Relaxed structures from a DFT study of an O vacancy near the interface of SiO2 on relaxed Si0.25Ge0.75(001)

They can include metastable forms and reference structures, such as a clean host or a free molecule. Learned potentials proposed many of the starting structures, and made any amorphous part.

A reaction's end (Ge70H6O71Si66), relaxed in r2SCAN:
213
Lattice="11.2212 0 0 0 11.2212 0 0.0683 0.5976 30.4881" pbc="T T T"
O 10.507 5.577 0.055
O 11.122 0.315 0.341
Ge 1.624 7.402 0.445
O 3.556 11.097 0.448
Ge 6.645 1.166 0.499
O 5.362 9.281 0.455
Si 4.763 4.81 0.714
Si 6.66 6.361 0.716
Si 0.967 1.472 0.808
Si 10.062 10.368 0.798
Si 9.618 4.492 0.881
Si 5.864 8.355 1.715
Si 2.743 0.355 1.825
Ge 5.639 2.928 1.928
Ge 2.871 5.814 1.858
Ge 0.069 8.634 1.937
Ge 8.323 0.179 2.016
Ge 11.043 3.037 2.09
Ge 8.289 5.739 2.32
Ge 4.145 1.597 3.332
Ge 1.432 4.408 3.331
Ge 4.264 7.261 3.277
Ge 7.023 9.818 3.317
Ge 1.547 10.011 3.309
Ge 9.831 7.272 3.414
Ge 9.687 1.598 3.499
Ge 6.982 4.188 3.586
Ge 11.226 0.135 4.74
Si 2.882 8.618 4.745
Ge 5.561 11.303 4.69
Si 2.799 3.005 4.757
Ge 5.534 5.743 4.787
Ge 11.22 5.786 4.775
Si 8.448 8.613 4.825
Si 8.41 2.936 4.982
Ge 1.401 1.597 6.132
Ge 1.437 7.224 6.128
Ge 7.025 7.17 6.142
Ge 6.967 1.489 6.191
Si 4.142 4.364 6.177
Si 9.825 4.383 6.201
Si 4.195 9.974 6.157
Si 9.822 9.985 6.175
Ge 2.809 0.162 7.548
Ge 5.595 8.595 7.544
Ge 5.556 2.962 7.558
Ge 11.214 2.988 7.572
Ge 2.783 5.775 7.569
Ge 8.421 5.767 7.579
Ge 11.213 8.6 7.568
Ge 8.427 11.349 7.59
Ge 4.164 1.585 9.018
Ge 9.801 1.588 9.003
Ge 7.011 4.341 8.993
Ge 1.395 4.368 9.013
Ge 4.18 7.204 8.984
Ge 9.786 7.203 9.012
Ge 1.413 9.985 9.009
Ge 7.009 9.956 9.007
Si 2.801 3.005 10.408
Si 8.429 2.984 10.398
Ge 11.17 5.75 10.415
Ge 5.567 5.762 10.385
Si 2.814 8.597 10.404
Si 8.387 8.594 10.407
Ge 5.592 11.379 10.414
Ge 11.2 11.387 10.427
Ge 1.418 1.626 11.812
Ge 7.04 1.602 11.794
Si 4.167 4.381 11.778
Si 9.773 4.35 11.803
Ge 1.398 7.176 11.769
Ge 6.974 7.191 11.789
Si 4.191 9.971 11.78
Si 9.759 9.972 11.752
Ge 11.128 8.562 13.11
Ge 11.197 3.025 13.238
Ge 5.612 3.058 13.159
Ge 2.778 5.741 13.211
Ge 8.374 5.754 13.174
Ge 5.536 8.581 13.223
Ge 2.85 11.394 13.171
Ge 8.434 11.37 13.2
Ge 1.327 9.979 14.451
Ge 4.291 1.622 14.581
Ge 9.797 1.605 14.645
Ge 9.763 7.144 14.594
Ge 7.038 9.93 14.614
Ge 1.395 4.388 14.739
Ge 6.947 4.458 14.683
Ge 4.063 7.208 14.673
Si 2.84 2.905 16.035
Si 8.384 3.022 15.985
Si 2.577 8.627 15.972
Si 8.467 8.584 16.02
Ge 5.698 11.383 16.01
Ge 11.245 11.357 15.992
Ge 5.507 5.905 16.137
Ge 11.172 5.87 16.151
Si 1.988 0.922 17.129
Ge 3.707 10.404 17.066
Si 7.198 1.536 17.338
Si 0.729 7.889 17.334
Si 10.188 9.64 17.311
Si 4.227 4.292 17.4
Si 7.001 7.339 17.427
Ge 9.878 4.198 17.474
H 10.918 3.157 17.917
O 8.392 0.866 18.284
O 7.724 6.229 18.368
Si 5.535 2.653 18.539
O 3.242 5.068 18.51
O 6.348 8.413 18.497
H 3.92 10.059 18.54
O 1.806 0.947 18.787
O 1.02 7.593 18.936
O 4.354 1.585 18.957
Si 9.156 10.901 19.111
Si 8.858 5.464 19.224
Si 2.943 1.597 19.744
O 0.838 5.13 19.717
Si 2.372 4.639 19.81
O 9.911 6.579 19.786
O 7.942 10.089 19.837
H 1.422 10.191 19.821
O 6.211 3.126 19.932
Si 6.715 9.053 19.942
O 2.394 3.069 20.024
Si 0.29 6.628 20.008
H 1.491 9.522 20.133
O 10.146 11.562 20.263
O 8.139 4.791 20.518
O 5.371 9.746 20.568
Si 6.692 4.231 20.988
O 5.563 5.385 21.008
O 7.172 7.913 21.019
O 3.197 0.908 21.163
O 2.939 5.272 21.169
O 4.09 7.555 21.259
O 0.633 7.139 21.496
Si 4.253 6.012 21.698
Si 4.537 9.019 21.774
Si 10.596 11.337 21.823
O 10.081 9.84 22.125
O 0.964 11.371 22.203
O 3.227 9.81 22.263
O 6.823 3.483 22.396
Si 2.577 11.296 22.387
Si 6.987 7.912 22.631
O 9.859 1.17 22.816
O 5.628 8.757 22.971
Si 0.55 6.888 23.088
O 6.908 6.395 23.171
O 4.271 5.821 23.306
O 11.088 5.467 23.41
O 8.223 8.553 23.398
Si 9.717 9.089 23.496
O 3.083 0.648 23.814
O 1.998 6.997 23.772
O 10.834 7.986 23.788
Si 6.586 3 23.91
O 5.197 2.203 24.076
O 9.827 3.425 24.132
Si 9.35 1.901 24.173
O 7.737 1.923 24.27
Si 3.252 6.283 24.478
Si 10.148 4.915 24.601
Si 7.204 5.86 24.678
O 9.691 10.078 24.736
O 6.62 4.348 24.832
O 8.81 5.794 24.831
Si 4.078 1.36 24.877
O 2.801 4.987 25.317
O 3.967 7.353 25.449
O 9.917 1.239 25.544
O 3.184 2.412 25.706
O 6.556 6.932 25.724
Si 10.274 10.934 25.934
O 4.76 11.551 25.943
O 10.941 4.938 26.003
O 0.66 10.767 26.084
Si 3.199 3.861 26.396
Si 5.224 7.562 26.446
O 5.253 9.133 26.866
O 4.632 4.183 27.065
Si 4.524 10.552 27.213
O 9.606 10.377 27.306
O 2.918 10.39 27.374
Si 1.444 11.007 27.488
O 2.152 3.844 27.603
Si 10.696 5 27.591
O 1.351 1.359 27.806
O 5.022 6.697 27.8
O 9.191 5.515 27.927
O 10.932 3.511 28.225
Si 5.215 5.14 28.221
O 0.521 6.077 28.221
Si 1.187 2.842 28.402
O 6.768 4.708 28.356
Si 10.289 9.774 28.646
O 0.637 10.216 28.65
O 5.039 11.148 28.65
O 10.307 8.168 28.793
Si 8.045 5.391 29.061
Si 0.125 7.078 29.441
O 4.476 4.951 29.648
H 7.394 2.311 29.739
O 7.515 6.801 29.72
O 9.482 10.396 29.896
O 1.607 2.809 29.955
O 8.644 4.449 30.256
Si 5.082 11.324 30.288
H 2.706 9.019 30.413

A reaction's end (Ge70H6O71Si66), relaxed in r2SCAN:
213
Lattice="11.2212 0 0 0 11.2212 0 0.0683 0.5976 30.4881" pbc="T T T"
O 10.579 5.553 0.145
O 11.133 0.308 0.354
O 3.561 11.112 0.44
Ge 6.67 1.148 0.508
Ge 1.681 7.418 0.521
O 5.354 9.281 0.475
Si 4.796 4.796 0.705
Si 6.672 6.365 0.729
Si 0.961 1.488 0.797
Si 10.084 10.365 0.845
Si 9.622 4.475 0.897
Si 5.872 8.348 1.724
Si 2.748 0.368 1.815
Ge 5.662 2.912 1.929
Ge 2.908 5.783 1.877
Ge 8.336 0.164 2.046
Ge 0.095 8.63 1.981
Ge 11.034 3.012 2.114
Ge 8.294 5.723 2.33
Ge 4.167 1.574 3.33
Ge 1.449 4.374 3.333
Ge 4.298 7.228 3.294
Ge 7.041 9.788 3.329
Ge 1.579 10.01 3.324
Ge 9.854 7.238 3.425
Ge 9.705 1.566 3.529
Ge 7.003 4.159 3.594
Si 2.907 8.588 4.746
Ge 5.576 11.269 4.693
Ge 0.027 0.1 4.758
Si 2.816 2.967 4.758
Ge 0.021 5.746 4.78
Ge 5.559 5.706 4.801
Si 8.467 8.57 4.829
Si 8.426 2.904 4.996
Ge 1.429 1.554 6.141
Ge 1.466 7.181 6.123
Ge 6.987 1.444 6.194
Si 4.163 4.319 6.177
Si 9.853 4.338 6.209
Ge 7.055 7.123 6.15
Si 4.223 9.929 6.163
Si 9.847 9.931 6.176
Ge 5.623 8.542 7.547
Ge 0.017 2.932 7.577
Ge 5.572 2.91 7.555
Ge 2.805 5.722 7.567
Ge 8.447 5.714 7.584
Ge 0.018 8.539 7.563
Ge 2.833 11.327 7.551
Ge 8.45 11.29 7.581
Ge 4.194 1.522 9.016
Ge 9.832 1.508 8.994
Ge 1.429 4.303 9.011
Ge 7.036 4.277 8.986
Ge 4.213 7.138 8.979
Ge 9.825 7.134 9.01
Ge 1.443 9.912 9.002
Ge 7.046 9.895 9.006
Si 2.83 2.931 10.406
Si 8.445 2.892 10.373
Ge 5.596 5.692 10.382
Ge 11.197 5.666 10.412
Si 2.846 8.522 10.394
Si 8.429 8.525 10.396
Ge 5.625 11.316 10.406
Ge 11.23 11.301 10.419
Ge 1.453 1.529 11.798
Ge 7.068 1.53 11.8
Si 9.794 4.231 11.768
Si 4.204 4.296 11.773
Ge 1.436 7.088 11.752
Ge 7.023 7.121 11.768
Si 4.229 9.901 11.758
Si 9.795 9.888 11.757
Ge 8.396 5.626 13.12
Ge 11.174 8.465 13.099
Ge 11.2 2.891 13.207
Ge 5.636 2.973 13.178
Ge 2.808 5.644 13.193
Ge 5.593 8.529 13.188
Ge 2.9 11.314 13.165
Ge 8.459 11.286 13.199
Ge 1.394 9.876 14.43
Ge 9.819 6.967 14.517
Ge 4.337 1.52 14.614
Ge 4.143 7.13 14.591
Ge 7.069 9.867 14.631
Ge 9.824 1.479 14.673
Ge 1.418 4.227 14.668
Ge 6.987 4.378 14.689
Si 8.493 8.392 15.898
Si 2.697 8.516 15.906
Si 2.821 2.783 16.02
Si 8.431 2.942 16.001
Ge 0.06 11.197 16.005
Ge 11.242 5.684 16.081
Ge 5.524 5.859 16.111
Ge 5.753 11.315 16.103
Si 10.366 9.23 17.039
Ge 3.737 10.3 17.083
Si 1.99 0.783 17.169
Si 0.898 7.646 17.193
Si 4.07 4.353 17.321
Si 7.053 1.711 17.426
Si 7.034 7.299 17.404
Ge 9.912 4.133 17.484
H 10.913 3.081 17.991
O 3.04 5.191 18.343
O 7.684 6.149 18.345
H 9.87 11.32 18.323
O 6.523 8.476 18.443
Si 5.332 2.805 18.501
H 10.07 9.268 18.492
H 3.916 9.921 18.552
O 1.797 0.803 18.833
O 7.9 1.411 18.833
O 4.291 1.59 18.902
O 1.026 7.568 18.86
Si 8.856 5.432 19.193
Si 8.942 11.539 19.416
Si 2.891 1.622 19.71
Si 2.31 4.686 19.706
O 9.87 6.594 19.733
O 2.297 3.102 19.783
O 0.775 5.159 19.77
O 8.009 10.256 19.8
O 5.968 3.288 19.909
Si 6.823 9.163 19.885
Si 0.248 6.678 19.969
O 8.129 4.724 20.465
O 5.422 9.792 20.46
O 9.889 0.831 20.647
Si 6.64 4.298 20.95
O 3.027 5.236 21.031
O 5.639 5.568 21.013
O 7.274 8.038 20.98
O 4.023 7.628 21.141
O 3.19 1.128 21.202
O 0.57 7.205 21.46
Si 4.244 6.096 21.612
Si 4.532 9.082 21.637
Si 10.584 11.557 22.033
O 3.238 9.924 22.087
O 10.044 10.049 22.208
O 0.985 11.464 22.157
O 6.755 3.518 22.348
Si 2.596 11.395 22.351
Si 6.992 8.002 22.578
O 5.589 8.795 22.857
O 6.943 6.49 23.136
Si 0.46 6.945 23.051
O 10.065 1.307 23.204
O 4.215 5.933 23.224
O 10.945 5.541 23.376
O 8.169 8.694 23.391
Si 9.669 9.208 23.522
O 10.778 8.078 23.743
O 3.112 0.637 23.813
O 1.904 6.986 23.755
Si 6.556 3.079 23.881
O 5.197 2.238 24.078
O 7.739 2.058 24.288
Si 3.203 6.322 24.43
Si 9.34 2.014 24.456
O 9.864 3.515 24.523
Si 10.129 5.074 24.693
Si 7.165 5.954 24.652
O 6.564 4.448 24.769
O 9.623 10.132 24.809
Si 4.086 1.382 24.876
O 8.757 5.897 24.899
O 2.845 4.994 25.269
O 3.89 7.4 25.416
O 3.174 2.429 25.692
O 6.481 7.013 25.68
O 9.707 1.251 25.839
O 11.02 5.295 26.018
O 4.765 11.587 25.955
O 0.568 10.831 26.132
Si 10.17 10.939 26.054
Si 3.227 3.883 26.373
Si 5.146 7.597 26.42
O 5.182 9.157 26.864
O 4.667 4.181 27.041
Si 4.488 10.587 27.215
O 9.552 10.263 27.387
O 2.878 10.454 27.356
Si 1.401 11.056 27.508
O 2.193 3.88 27.594
Si 10.758 5.138 27.599
O 1.333 1.408 27.823
O 4.972 6.704 27.762
O 9.249 5.63 27.951
O 10.95 3.596 28.109
Si 5.242 5.16 28.188
O 6.814 4.787 28.295
O 0.615 6.11 28.326
Si 1.182 2.907 28.375
Si 10.293 9.745 28.725
O 0.623 10.249 28.681
O 5.021 11.151 28.658
O 10.351 8.152 28.918
Si 8.077 5.45 29.047
O 4.538 4.945 29.63
Si 0.191 7.083 29.553
O 7.529 6.837 29.735
H 7.431 2.299 29.756
O 1.54 2.875 29.946
O 9.481 10.382 29.962
O 8.669 4.479 30.226
Si 5.088 11.321 30.293
H 2.75 9.038 30.477

A reaction's end (Ge70H6O71Si66), relaxed in r2SCAN:
213
Lattice="11.2212 0 0 0 11.2212 0 0.0683 0.5976 30.4881" pbc="T T T"
O 10.537 5.559 0.026
O 11.151 0.31 0.317
Ge 1.649 7.392 0.417
O 5.39 9.275 0.428
O 3.583 11.091 0.428
Ge 6.671 1.161 0.475
Si 4.787 4.804 0.693
Si 6.686 6.356 0.694
Si 0.995 1.467 0.787
Si 10.091 10.364 0.776
Si 9.643 4.483 0.858
Si 5.891 8.351 1.69
Si 2.771 0.351 1.804
Ge 2.897 5.81 1.837
Ge 5.668 2.923 1.905
Ge 0.098 8.629 1.913
Ge 8.35 0.176 1.993
Ge 11.07 3.031 2.069
Ge 8.318 5.736 2.295
Ge 4.173 1.594 3.311
Ge 1.458 4.405 3.31
Ge 4.291 7.26 3.254
Ge 7.051 9.815 3.294
Ge 1.575 10.007 3.287
Ge 9.86 7.269 3.392
Ge 9.714 1.594 3.478
Ge 7.011 4.185 3.563
Ge 0.034 0.132 4.717
Si 2.828 3.003 4.735
Si 2.911 8.617 4.724
Ge 5.59 11.301 4.669
Ge 5.564 5.742 4.763
Ge 0.028 5.784 4.754
Si 8.477 8.611 4.802
Si 8.439 2.935 4.96
Ge 1.43 1.595 6.111
Ge 1.467 7.224 6.108
Ge 7.055 7.169 6.119
Si 4.224 9.973 6.136
Ge 6.996 1.488 6.17
Si 4.173 4.364 6.155
Si 9.854 4.382 6.181
Si 9.851 9.984 6.153
Ge 2.84 0.161 7.527
Ge 5.587 2.963 7.537
Ge 2.816 5.775 7.548
Ge 0.022 8.601 7.547
Ge 5.626 8.595 7.522
Ge 0.023 2.987 7.551
Ge 8.451 5.768 7.559
Ge 8.458 11.349 7.569
Ge 4.195 1.586 8.998
Ge 9.831 1.589 8.983
Ge 7.041 4.342 8.972
Ge 1.429 4.369 8.99
Ge 4.213 7.205 8.965
Ge 9.817 7.205 8.992
Ge 1.443 9.987 8.99
Ge 7.041 9.956 8.984
Si 2.834 3.007 10.389
Si 8.461 2.986 10.379
Ge 5.601 5.764 10.367
Ge 11.205 5.752 10.39
Si 2.845 8.598 10.383
Si 8.419 8.598 10.387
Ge 5.625 11.38 10.391
Ge 11.233 11.392 10.408
Si 9.792 9.976 11.733
Ge 1.448 1.634 11.795
Ge 7.071 1.603 11.773
Si 4.2 4.383 11.76
Si 9.809 4.354 11.779
Ge 1.431 7.175 11.75
Ge 7.01 7.194 11.77
Si 4.221 9.976 11.756
Ge 5.643 3.057 13.14
Ge 11.163 8.565 13.089
Ge 2.883 11.402 13.149
Ge 11.231 3.039 13.224
Ge 2.808 5.738 13.196
Ge 8.42 5.759 13.152
Ge 5.564 8.585 13.198
Ge 8.469 11.377 13.18
Ge 1.362 9.985 14.426
Ge 4.315 1.63 14.567
Ge 9.829 1.619 14.627
Ge 9.808 7.146 14.58
Ge 7.066 9.936 14.582
Ge 1.427 4.396 14.742
Ge 6.994 4.457 14.651
Ge 4.096 7.208 14.651
Si 2.61 8.633 15.95
Si 2.864 2.9 16.04
Si 8.421 3.033 15.979
Si 8.492 8.586 15.982
Ge 0.056 11.368 15.964
Ge 5.732 11.388 15.981
Ge 5.557 5.899 16.093
Ge 11.216 5.893 16.167
Ge 3.753 10.399 17.039
Si 2.021 0.893 17.128
Si 7.219 1.542 17.317
Si 0.753 7.952 17.332
Si 10.198 9.661 17.265
Si 4.281 4.3 17.362
Si 7.042 7.329 17.389
Ge 9.919 4.21 17.474
H 10.962 3.169 17.914
O 8.407 0.868 18.266
O 7.78 6.237 18.339
Si 5.562 2.66 18.52
O 3.344 5.129 18.474
O 6.369 8.392 18.455
H 3.966 10.049 18.511
O 1.853 0.844 18.791
O 4.378 1.607 18.97
O 1.012 7.784 18.966
Si 9.168 10.892 19.076
Si 8.906 5.489 19.221
O 0.923 5.267 19.591
Si 2.94 1.623 19.71
Si 2.414 4.678 19.723
O 2.322 3.095 19.81
O 9.953 6.615 19.776
O 7.956 10.071 19.794
O 6.259 3.166 19.892
Si 6.732 9.033 19.898
Si 0.333 6.722 19.984
O 10.153 11.537 20.236
O 8.17 4.835 20.517
O 5.379 9.72 20.505
H 10.917 3.113 20.743
Si 6.723 4.257 20.966
O 5.592 5.41 20.997
O 7.182 7.906 20.992
O 2.983 5.186 21.134
O 3.178 1.055 21.188
O 4.05 7.539 21.212
H 10.67 3.318 21.413
O 0.678 7.139 21.498
Si 4.254 6 21.666
Si 4.524 9.006 21.701
Si 10.601 11.31 21.793
O 10.1 9.808 22.099
O 3.23 9.851 22.136
O 0.975 11.347 22.136
Si 2.585 11.329 22.343
O 6.841 3.487 22.366
Si 6.976 7.917 22.602
O 9.859 1.118 22.808
O 5.597 8.742 22.914
Si 0.555 6.875 23.083
O 6.919 6.404 23.155
O 4.261 5.834 23.275
O 11.12 5.438 23.392
O 8.19 8.595 23.375
Si 9.706 9.075 23.472
O 3.09 0.617 23.796
O 1.99 7.013 23.792
O 10.786 7.937 23.766
Si 6.591 2.996 23.876
O 5.205 2.19 24.034
O 9.853 3.395 24.087
O 7.742 1.921 24.244
Si 9.354 1.877 24.151
Si 3.259 6.289 24.463
Si 10.165 4.884 24.573
Si 7.217 5.851 24.654
O 9.716 10.061 24.714
Si 4.09 1.349 24.846
O 6.616 4.344 24.8
O 8.823 5.761 24.794
O 2.82 4.986 25.297
O 3.992 7.35 25.429
O 9.913 1.223 25.528
O 3.201 2.409 25.672
O 6.582 6.923 25.709
Si 10.288 10.92 25.914
O 4.776 11.547 25.917
O 10.948 4.901 25.979
O 0.676 10.767 26.062
Si 3.218 3.854 26.37
Si 5.248 7.556 26.428
O 5.278 9.129 26.845
O 4.649 4.175 27.044
Si 4.543 10.547 27.188
O 2.938 10.379 27.346
O 9.623 10.359 27.285
Si 1.464 10.998 27.465
O 2.17 3.833 27.577
Si 10.712 4.982 27.568
O 1.377 1.349 27.79
O 5.043 6.689 27.781
O 9.207 5.499 27.904
O 10.954 3.499 28.213
Si 5.233 5.132 28.201
O 0.537 6.068 28.186
O 6.785 4.698 28.338
Si 1.211 2.833 28.384
Si 10.31 9.762 28.626
O 0.659 10.204 28.625
O 5.057 11.145 28.625
O 10.327 8.156 28.774
Si 8.063 5.38 29.041
Si 0.149 7.065 29.413
O 4.493 4.946 29.628
H 7.42 2.304 29.714
O 7.538 6.793 29.697
O 1.637 2.804 29.935
O 9.508 10.39 29.875
O 8.664 4.441 30.237
Si 5.107 11.319 30.263
H 2.73 9.008 30.383

A reaction's end (Ge70H6O71Si66), relaxed in r2SCAN:
213
Lattice="11.2212 0 0 0 11.2212 0 0.0683 0.5976 30.4881" pbc="T T T"
O 10.521 5.588 0.053
O 11.143 0.326 0.34
Ge 1.642 7.41 0.443
Ge 6.664 1.176 0.499
O 5.383 9.289 0.453
O 3.576 11.104 0.451
Si 4.781 4.82 0.714
Si 6.68 6.37 0.717
Si 0.989 1.482 0.81
Si 10.083 10.379 0.797
Si 9.637 4.501 0.882
Si 5.884 8.364 1.715
Si 2.763 0.364 1.827
Ge 5.658 2.937 1.928
Ge 2.889 5.824 1.858
Ge 0.088 8.644 1.937
Ge 8.343 0.189 2.015
Ge 11.064 3.047 2.09
Ge 8.309 5.748 2.321
Ge 4.165 1.607 3.333
Ge 1.451 4.419 3.332
Ge 4.283 7.272 3.277
Ge 7.043 9.828 3.317
Ge 1.566 10.02 3.31
Ge 9.851 7.282 3.414
Ge 9.707 1.609 3.499
Ge 7 4.197 3.587
Ge 0.024 0.145 4.74
Ge 5.581 0.092 4.691
Si 2.901 8.628 4.746
Si 2.819 3.015 4.757
Ge 0.018 5.796 4.776
Ge 5.553 5.753 4.787
Si 8.468 8.623 4.825
Si 8.43 2.946 4.982
Ge 1.42 1.607 6.132
Ge 1.457 7.234 6.129
Ge 7.045 7.181 6.142
Ge 6.987 1.499 6.192
Si 4.162 4.375 6.178
Si 9.844 4.393 6.201
Si 4.215 9.985 6.157
Si 9.841 9.995 6.175
Ge 2.829 0.172 7.548
Ge 5.615 8.605 7.544
Ge 5.576 2.972 7.558
Ge 11.233 2.998 7.572
Ge 2.803 5.785 7.57
Ge 8.441 5.778 7.579
Ge 11.233 8.61 7.569
Ge 8.446 11.359 7.591
Ge 4.184 1.595 9.019
Ge 9.82 1.599 9.003
Ge 1.415 4.378 9.014
Ge 7.03 4.352 8.993
Ge 4.2 7.215 8.985
Ge 9.805 7.213 9.013
Ge 1.433 9.996 9.01
Ge 7.029 9.966 9.007
Si 2.821 3.015 10.409
Si 8.449 2.994 10.399
Ge 5.587 5.772 10.385
Ge 11.189 5.76 10.415
Si 2.834 8.607 10.404
Si 8.406 8.604 10.408
Ge 5.612 11.39 10.415
Ge 11.22 11.398 10.427
Ge 1.438 1.636 11.813
Ge 7.06 1.613 11.795
Si 4.187 4.391 11.778
Si 9.792 4.36 11.804
Ge 1.418 7.186 11.77
Ge 6.993 7.202 11.789
Si 4.211 9.982 11.78
Si 9.779 9.982 11.752
Ge 11.148 8.573 13.111
Ge 11.216 3.035 13.239
Ge 5.631 3.068 13.159
Ge 2.798 5.751 13.211
Ge 8.394 5.764 13.175
Ge 5.555 8.592 13.224
Ge 2.869 11.405 13.172
Ge 8.454 11.38 13.201
Ge 1.347 9.989 14.452
Ge 4.31 1.632 14.581
Ge 9.817 1.615 14.646
Ge 9.782 7.154 14.594
Ge 7.058 9.941 14.615
Ge 1.415 4.399 14.74
Ge 6.966 4.469 14.684
Ge 4.083 7.218 14.674
Si 2.86 2.916 16.036
Si 8.404 3.033 15.985
Si 2.597 8.637 15.973
Si 8.487 8.594 16.02
Ge 0.043 11.368 15.993
Ge 5.717 11.393 16.011
Ge 5.527 5.916 16.138
Ge 11.191 5.88 16.152
Si 2.008 0.932 17.13
Ge 3.727 10.414 17.067
Si 7.218 1.547 17.339
Si 0.749 7.898 17.335
Si 10.207 9.65 17.312
Si 4.247 4.302 17.4
Si 7.021 7.349 17.428
Ge 9.899 4.208 17.474
H 10.94 3.167 17.916
O 8.412 0.876 18.285
O 7.745 6.24 18.369
Si 5.554 2.663 18.539
O 3.263 5.075 18.513
O 6.369 8.423 18.499
H 3.942 10.068 18.54
O 1.825 0.957 18.788
O 1.038 7.603 18.937
O 4.371 1.596 18.955
Si 9.176 10.911 19.111
Si 8.878 5.473 19.224
Si 2.962 1.607 19.745
O 0.859 5.14 19.72
Si 2.393 4.648 19.813
O 9.931 6.587 19.789
O 7.962 10.1 19.839
H 1.436 10.196 19.821
O 6.224 3.137 19.936
Si 6.735 9.063 19.944
O 2.412 3.077 20.028
Si 0.31 6.638 20.011
H 1.529 9.532 20.137
O 10.168 11.571 20.262
O 8.158 4.797 20.516
O 5.391 9.755 20.57
Si 6.712 4.241 20.989
O 5.585 5.399 21.01
O 7.193 7.923 21.022
O 3.221 0.916 21.162
O 2.962 5.281 21.171
O 4.109 7.566 21.264
O 0.653 7.148 21.499
Si 4.274 6.022 21.701
Si 4.558 9.03 21.778
Si 10.618 11.348 21.821
O 10.107 9.849 22.124
O 0.986 11.385 22.202
O 3.249 9.822 22.268
O 6.843 3.495 22.398
Si 2.599 11.309 22.388
Si 7.01 7.924 22.634
O 9.879 1.179 22.813
O 5.649 8.768 22.974
Si 0.575 6.901 23.091
O 6.932 6.407 23.174
O 4.292 5.83 23.309
O 11.119 5.478 23.419
O 8.245 8.568 23.398
Si 9.741 9.102 23.496
O 3.105 0.663 23.813
O 2.023 7.015 23.772
O 10.854 7.996 23.791
Si 6.608 3.012 23.912
O 5.218 2.219 24.082
O 9.841 3.438 24.119
Si 9.37 1.913 24.169
O 7.757 1.931 24.269
Si 3.274 6.296 24.48
Si 10.171 4.923 24.602
Si 7.231 5.872 24.68
O 9.716 10.093 24.733
O 6.649 4.36 24.835
O 8.837 5.809 24.832
Si 4.098 1.375 24.879
O 2.815 5.002 25.319
O 9.941 1.255 25.54
O 3.993 7.363 25.451
O 3.202 2.427 25.706
O 6.582 6.944 25.727
Si 10.298 10.95 25.932
O 4.777 11.565 25.945
O 10.958 4.93 26.007
O 0.684 10.783 26.083
Si 3.216 3.875 26.396
Si 5.249 7.574 26.448
O 5.278 9.147 26.865
O 4.649 4.2 27.063
Si 4.545 10.563 27.213
O 9.628 10.393 27.304
O 2.94 10.395 27.374
Si 1.467 11.017 27.488
O 2.171 3.855 27.606
Si 10.713 5.002 27.594
O 1.379 1.369 27.811
O 5.047 6.711 27.804
O 9.208 5.517 27.928
O 10.954 3.517 28.235
Si 5.233 5.153 28.222
O 0.536 6.084 28.219
Si 1.211 2.851 28.407
O 6.784 4.715 28.36
Si 10.31 9.785 28.644
O 0.659 10.226 28.649
O 5.058 11.16 28.651
O 10.326 8.179 28.788
Si 8.062 5.397 29.063
Si 0.141 7.088 29.438
O 4.491 4.965 29.648
H 7.412 2.32 29.739
O 7.535 6.808 29.721
O 9.504 10.407 29.894
O 1.634 2.818 29.959
O 8.662 4.456 30.259
Si 5.102 11.333 30.289
H 2.723 9.027 30.412
